Calculated properties

## tetragonal MnFeS2 (P-4m2, no. 115), -1% biaxial strain in the (001) plane
rev-vdW-DF2 results
remark: not the ground state; doubtful
strain component in the direction normal to (001): 0.963 %